Computed values

Formula, Case, Method, Remark, Result
gaseous NbOCl, name: chlorooxoniobium, CCSD(T)//ωB97X-D3(BJ), not checked against measurements, vertical ionization energy 7.93 eV; IP_ad 7.83 eV; electron affinity (vertical) 1.50 eV; electron affinity E(optimized neutral) − E(optimized anion) 1.71 eV; negative-ion vertical detachment energy 1.86 eV
gaseous BO2, name: boron dioxide, B2GP-PLYP-D3(BJ)//ωB97X-D3(BJ), not checked against measurements, vertical ionization energy 13.17 eV; IP_ad 13.11 eV; electron affinity (vertical) 4.55 eV; negative-ion vertical detachment energy 4.56 eV
gaseous InH(NH2), name: amidohydridoindium, CCSD(T)//ωB97X-D3(BJ), not checked against measurements, vertical ionization energy 7.72 eV; electron affinity (vertical) 1.11 eV
gaseous Hf(GeH3)Cl3, name: trichloro(germyl)hafnium, ωB97M-V//ωB97X-D3(BJ), not checked against measurements, vertical ionization energy 9.72 eV; IP_ad 8.98 eV; electron affinity (vertical) 1.05 eV; electron affinity E(optimized neutral) − E(optimized anion) 1.42 eV; negative-ion vertical detachment energy 2.15 eV
gaseous POF2, name: difluorooxophosphorus, B2GP-PLYP-D3(BJ)//ωB97X-D3(BJ), not checked against measurements, vertical ionization energy 11.40 eV; IP_ad 10.03 eV; electron affinity (vertical) 2.37 eV; electron affinity E(optimized neutral) − E(optimized anion) 3.22 eV; negative-ion vertical detachment energy 3.99 eV
gaseous SeS2, name: selenium disulfide, ωB97M-V//ωB97X-D3(BJ), spin-contaminated, vertical ionization energy 9.48 eV; electron affinity E(optimized neutral) − E(optimized anion) 2.69 eV
gaseous dmae, name: 2-dimethylaminoethoxyl radical, PBE0-D3(BJ)//ωB97X-D3(BJ), not checked against measurements, vertical ionization energy 8.09 eV; adiabatic ionization potential with rearrangement of the cation 5.05 eV; electron affinity (vertical) 1.32 eV; negative-ion vertical detachment energy 1.85 eV
gaseous Fe(C4H6)(CO)2, name: (butadiene)dicarbonyliron, ωB97M-V//ωB97X-D3(BJ), not checked against measurements; a ground state's spin is unsure, vertical ionization energy 7.39 eV; IP_ad 6.71 eV; electron affinity E(optimized neutral) − E(optimized anion) 1.46 eV